Computed values

compound	theory	work of separation per unit area [J/m²]	shortest interfacial contact distance [Å]	potential step due to the interface dipole [eV]
Pnnm indium monosulfide (100) deposited on P6$_{3}$/mmc indium monoselenide (0001)	r2SCAN+rVV10	0.115	3.50	-0.0288
P6$_{3}$/mmc molybdenum diselenide (0001) deposited on Pbcn calcium metaborate (001)	r2SCAN+rVV10	0.293	3.05	-0.0259
Pna2$_{1}$ magnesium silicon nitride (100) deposited on Pm$\bar{3}$m Ca$_{3}$BiN(100)	r2SCAN+rVV10	1.59	1.73	0.622
Fddd scandium(III) selenide (001) deposited on Fm$\bar{3}$m sodium iodide (110)	r2SCAN+rVV10	0.454	2.93	0.342